Simulation summary

Crystal; Space group; Case; Method; Remark; Electron effective mass m* [mₑ]
Sc2InAl2N5; C2/m; -; DFT-PBE; -; 0.54
monoclinic molybdenum sulfoselenide (MoSeS); C2/m; free-standing 2D crystal, number of layers: 1; PBE+D3(BJ); -; 0.52
CuMg2GaS4; I-42m; -; DFT-PBEsol; -; 0.20
half-Heusler ScPdSb; F4̄3m; -; DFT-PBEsol; doubtful: the gap is so narrow that the bands may be inverted; 0.81
trigonal La₃AlGa₂O₉ (lanthanum aluminum gallium oxide); P3̄m1; -; DFT-PBE; -; 0.63
ilmenite potassium metaantimonate; -; -; RPBE; -; 0.47
rhombohedral Rb₂SeBr₃Cl₃; R3̄m; -; r²SCAN+D3(BJ); doubtful; 0.46
InGaSe2; P3m1; sheet, 1 layer; r²SCAN+D3(BJ); -; 0.18
orthorhombic CsNaK₂Cl₄ (cesium sodium potassium chloride); Amm2; -; DFT (LDA); -; 0.45
triclinic CsRbSn₄Cl₅Br₅; P1; -; DFT-PBEsol; doubtful; 0.46
rhombohedral Ga₂AlInO₆ (gallium aluminum indium oxide); R3; -; PBE+D3; -; 0.23
monoclinic ZnCdSn₄O₆ (zinc cadmium tin oxide); Cm; -; DFT-PBE; -; 0.76